Simulation summary

DFT (LDA) run on ordered In0.25Ga0.75S (space group #156), under uniaxial strain of -1.5% in the [1-100] direction finished: E_strain = 1.459 meV per atom, tension-positive uniaxial stress = -1.460 GPa
PET-OMat-S (machine-learned potential) run on InGaAl5As7 (space group #8), under uniaxial strain of -2% in the [010] direction finished: E_strain = 3.102 meV per atom, tension-positive uniaxial stress = -2.038 GPa
DFT (r2SCAN) run on rutile HfO2 (remark: without LO-TO splitting) finished: maximum zone-center phonon frequency (no LO-TO splitting) = 801 1/cm; vs measured: HfO2 (monoclinic, P21/c): highest zone-centre phonon = 774 cm⁻¹ (highest Raman-active mode, Raman spectroscopy)
DFT (PBEsol) run on GaAl2N3 (space group Immm), +1.6% uniaxial strain along [100], other dimensions held finished: electron band mass = 0.37 mₑ
MACE-MPA-0 (machine-learned potential) run on Hf6AlSiC4 (space group #187) finished: elastic stiffness constant C44 = 124.3 GPa, Hill-averaged Poisson ratio = 0.232, polycrystalline longitudinal sound velocity = 5.678 km s⁻¹, shear sound speed (polycrystalline) = 3.356 km s⁻¹, Debye temperature (elastic) = 449.5 K
DFT (PBEsol) run on HgZn3Se2Te2 (space group #25), under uniaxial strain of +1.5% in the [100] direction finished: unit-cell parameter a = 4.274 Å, b-axis length = 4.231 Å, cell parameter along the c axis = 11.86 Å, volumetric mass density = 6.272 g/cm^3, mean NN distance = 2.544 Å, smallest first-neighbour distance of zinc = 2.490 Å
DFT (PBEsol) run on Hg2NCl (space group #160), under an applied pressure of 2 GPa finished: calculated VBM–CBM gap = 0.0 eV
HSE06@PBE run on PbZnS2 (space group P-6m2) finished: calculated lowest direct bandgap = 1.882 eV
DFT (PBE) run on Mg2GeSnO6 (space group #9) finished: calculated VBM–CBM gap = 2.0 eV
hybrid DFT (HSE06) run on CaCdZnS3 (space group #156), (0001)-plane biaxial strain: -1% finished: calculated VBM–CBM gap = 2.4 eV
RPBE run on Pb2BiTaS6 (space group C2/m) finished: electron band mass = 0.27 mₑ
DFT (PBEsol) run on GaN finished: bulk modulus = 189 GPa; vs measured: bulk modulus = 207 GPa (wurtzite, single crystal, X-ray diffraction)
DFT (PBEsol) run on Na6LiAgS4 (space group #12) finished: E_f = -1.0 eV/atom
DFT (PBE) run on Ga3PAs2 (space group #156), (0001)-plane biaxial strain: +1% (remark: without LO-TO splitting) finished: maximum zone-center phonon frequency (no LO-TO splitting) = 339 1/cm
PBE0 run on SiSe2 (space group #72), with the lattice vectors of SiS2 finished: calculated lowest direct bandgap = 3.231 eV
MS2 run on Pb3S2Se (space group #164) (remark: doubtful: it includes the strain energy of another functional's geometry) finished: E_f = -0.5 eV/atom